Calculated properties

TaV3Ga2C2 [P3m1] by r²SCAN+SOC => energy of formation -0.6 eV/atom
RuSe2 [Pa-3] by PET-OMAD-S (machine-learned potential) => bulk modulus 144 GPa
cubic HgMg3S4 [P-43m, #215] by r2SCAN meta-GGA => lattice constant a 5.719 Å, density 3.567 g/cm³, mean distance to the nearest neighbour 2.462 Å
1T-SnSe2 [P-3m1] by HSE06+D3(BJ) => computed smallest direct gap 1.879 eV; vs measured: smallest direct gap 1.62 eV (CdI2 type, single crystal, 300 K, forbidden direct transitions, optical absorption edge)
tetragonal F4FeLi [I-4, #82] by HSE06 hybrid DFT => largest spin moment on one atom 4.078 μB
orthorhombic CdCu2S2SnTe2 [Fmm2, #42] by r2SCAN meta-GGA => volume 25 Å³/atom
Ba2CuNiO4 [C2/m], -3% biaxial strain in the (001) plane by SCAN0 => computed band gap 4.0 eV
tetragonal Cu2GaTi [P4/mmm, #123] by SevenNet-l3i5 (machine-learned potential) => bulk modulus 127 GPa
Mg4CdZnO6 [P-3m1] by B1WC => computed smallest direct gap 3.671 eV, median energy of the optical transitions 11.63 eV
monoclinic CoFe2Ta2V [C2/m, #12] by r2SCAN meta-GGA (remark: doubtful) => net moment 0.8 μB/atom
gamma′-GaSe, -1.5% (0001) biaxial strain by rev-vdW-DF2 => energy relative to the unstrained cell 4.332 meV/atom, mean in-plane stress, positive in tension -1.675 GPa
monoclinic Be2Ge2P3Sb [C2, #5], fixed Be2Ge2P3As cell by DD-r²SCANH => computed band gap 0.9 eV
monoclinic InNY2 [C2/m, #12] by r2SCAN meta-GGA => volume 21 Å³/atom
KTaF6 [Fm-3m] by DFT (PBEsol) => volume 24 Å³/atom
rhombohedral BaNiSn2 [R-3m, #166] by r²SCAN+SOC => volume 27 Å³/atom
ilmenite CdO3Sn by evGW0@r²SCAN => computed smallest direct gap 2.792 eV; vs measured: band gap 3.07 eV (ilmenite)